Simulation summary

A nanosheet of As$_{3}$Se$_{4}$ was studied in DFT-PBEsol (remark: doubtful), where its electronic density of states near the Fermi level (within about 0.4 eV) equals 0.357 states/eV per atom.
Within DFT-HSE06, Al$_{Hf}$ in HfSi$_{2}$ (C2/c, no. 15) (1-in-10 replacement) is found to have an energy of substitution of 3.82 eV.
Within DFT-PBEsol, a Hf$_{5}$Te$_{4}$(101) slab (I4/m, no. 87) (film thickness 7.0 Å) is found to have an electronic density of states near the Fermi level (within about 0.2 eV) of 0.800 states/eV per atom.
Se$_{3}$Ti$_{2}$ (R-3, no. 148) was studied in DFT-r2SCAN, where its unit-cell parameter a equals 6.261 Å and its unit-cell parameter c equals 17.98 Å.